{"compound": "CH3CH(CH3)OH* on Ir(111) at an EtCp precoverage of 1.9 nm⁻²", "system": "1.61 nm² cell", "method": "optB88-vdW//rev-vdW-DF2", "remark": "the same calculation in rev-vdW-DF2 missed its lab check on clean surfaces; the clean surface's cell may differ in width; it binds differently on the clean surface", "adsorption energy difference from the bare surface (positive if weaker) [eV]": 0.09}
{"compound": "C2H5* on Ru(0001) at an EtCp precoverage of 1.9 nm⁻²", "system": "1.59 nm² cell", "method": "RPBE//rev-vdW-DF2", "remark": "the same calculation in rev-vdW-DF2 missed its lab check on clean surfaces; the clean surface's cell may differ in width", "adsorption energy difference from the bare surface (positive if weaker) [eV]": 0.60}